Simulation summary

CdI2-type MgCl₂, 2D sheet, 3L by rVV10 => nearest-neighbor distance averaged over all atoms 2.522 Å, height difference Δz between the highest and lowest atoms 14.37 Å, average layer spacing d_avg 5.803 Å
AlCl₃, substitutional Ge impurity at the Al site in a sheet, with 12.5% germanium by GGA-PBE => conduction band minimum below the vacuum level 6.04 eV
rhombohedral LaGaO₃ [R3̄c] by GGA-PBEsol => enthalpy of formation -2.81 eV per atom
gamma-Ge₃N₄ [Fd3̄m], substitutional In impurity at the Ge site (4-fold site), 1 in every 12 substituted by MACE-MPA-0 (machine-learned potential) => ΔE_sub 0.27 eV